Q: What does r2SCAN meta-GGA give for Al1 Fe2 Ni1 Pt2(201̄) in P2/m?
A: The surface energy γ is 1.80 J m-2.

Task: estimate the r2SCAN meta-GGA result for O3 Sr2 Zn1(111̄) in C2/c.
Answer: surface energy γ 0.96 J m-2

Task: estimate the r²SCAN+rVV10 result for Bi1 Na6 S2(112̄1) in P3̄m1.
Answer: surface energy γ 0.35 J m-2

Q: What does r2SCAN meta-GGA give for Ca2 Ga2 La1 O8 Y1(211) in Pmc2₁?
A: The surface energy γ is 1.14 J m-2.

Task: estimate the r²SCAN+rVV10 result for the (10-11) surface of K6PdI4 in R-3c.
Answer: surface energy γ 0.21 J m-2

Q: What does r2SCAN meta-GGA give for the (11-1) surface of Li6SrCa3P2N8 in P21/c (remark: may be polar)?
A: The surface energy γ is 0.99 J m-2.

Task: estimate the r²SCAN+rVV10 result for the (151) surface of Pd3Cu2Au4Sn in Cmmm.
Answer: surface energy γ 1.41 J m-2

Q: What does r²SCAN+rVV10 give for In1 Te3(041) in Cmcm?
A: The surface energy γ is 0.28 J m-2.

Task: estimate the r2SCAN meta-GGA result for B6 Ba3 Ca5 N12 Na2(010) in P2/m (remark: may be polar).
Answer: surface energy γ 1.22 J m-2

Q: What does r2SCAN meta-GGA give for C27 Ca26 Se9 Th1(101̄0) in P3m1?
A: The surface energy γ is 0.87 J m-2.

Q: What does r2SCAN meta-GGA give for the (111) surface of B2 NiGa in Pm-3m (no spin)?
A: The surface energy γ is 1.42 J m-2.

Task: estimate the r2SCAN meta-GGA result for Co1 Si3 Tb1(110) in I4mm (nonmagnetic calculation).
Answer: surface energy γ 1.54 J m-2

Task: estimate the r2SCAN meta-GGA result for the (100) surface of brannerite-type ZnV2O6 in C2/m.
Answer: surface energy γ 0.68 J m-2

Task: estimate the r²SCAN+rVV10 result for Ir1 Sb2(110) in Pa3̄.
Answer: surface energy γ 1.30 J m-2

Task: estimate the r2SCAN meta-GGA result for delafossite-type copper tantalum nitride(011̄2).
Answer: surface energy γ 0.89 J m-2

Task: estimate the r2SCAN meta-GGA result for the (100) surface of La2Au2Ti3O10 in Cmce.
Answer: surface energy γ 0.86 J m-2